Task: estimate the r²SCAN+rVV10//rev-vdW-DF2 result for CH2OH adsorbed on Co/Si-terminated CoSi(100) (remark: the same calculation in rev-vdW-DF2 missed its lab check; the slab's lower magnetic state isn't used).
Answer: E_form (ref. CH4(g), H2O(g), H2(g)) 0.90 eV

Task: estimate the optB88-vdW//rev-vdW-DF2 result for the Si(CH3)2(N(C(CH3)(NCH3))(CH3)) adsorbate on a Ni(111) slab (remark: the same calculation in rev-vdW-DF2 missed its lab check).
Answer: reaction energy of formation from gaseous CH4, NH3, SiH4 and H2 2.22 eV

Q: What does r²SCAN+rVV10//rev-vdW-DF2 give for CH3C adsorbed on Ru(10-11) (remark: the same calculation in rev-vdW-DF2 missed its lab check)?
A: The formation energy relative to CH4(g) and H2(g) is 0.49 eV.

Q: What does DD-PBE0 give for fluorine substituting for oxygen in amorphous indium gallium zinc oxide (In:Ga:Zn = 1:2:1) (O site originally coordinated by two Zn (1.87, 1.91 Å) and one In (1.99 Å), Fermi level at the CBM, referenced to ½F2 and ½O2) (remark: a learned potential made the glass; not checked against measurements; one site in one model; the ion has left its site, so it's more like an interstitial near a neutral vacancy; includes a lasting rearrangement of the glass)?
A: The formation energy of the defect in the -1 charge state is -0.60 eV.

Q: What does r2SCAN meta-GGA give for interstitial O in amorphous InGaZnO4 of low density (4.75 g/cm³) (at a site where it rests at charge 0 as a peroxide ion, with O bonded to Ga at 1.91 Å, In at 2.21 Å, and O bonded to Zn at 2.06 Å, In at 2.22 Å, Fermi level at the conduction band minimum, against ½O2) (remark: a learned potential made the glass; not checked against measurements, and a related check on crystals missed; one site in one model)?
A: The formation energy of the defect in the 0 charge state is 0.71 eV and the formation energy of the defect in the -2 charge state is -1.29 eV.

Task: estimate the optB88-vdW//rev-vdW-DF2 result for the Si-terminated C49-TiSi2(021) slab (cell edges a < c < b) with adsorbed TiBr2 (remark: the same calculation in rev-vdW-DF2 missed its lab check).
Answer: ΔEf (vs. Ti(s), HBr(g), H2(g)) -4.06 eV

Q: What does RPBE//rev-vdW-DF2 give for the cyclo[CH2CH2CH2CHCHCH] surface species on molybdenum (111) (remark: the same calculation in rev-vdW-DF2 missed its lab check)?
A: The formation energy relative to CH4(g) and H2(g) is 6.07 eV.

Q: What does HISS give for amorphous indium gallium zinc oxide (In:Ga:Zn = 3:1:1 in atomic ratio) with interstitial oxygen (at a site where it rests at charge 0 as a peroxide ion, with O bonded to In at 2.16 Å, In at 2.19 Å, and O bonded to In at 2.16 Å, In at 2.19 Å, Zn at 2.48 Å, Fermi level at the conduction band minimum, against ½O2) (remark: a learned potential made the glass; not checked against measurements, and a related check on crystals missed; a single hole may be bound too weakly; one site in one model)?
A: The formation energy of the defect in the -1 charge state is -0.18 eV.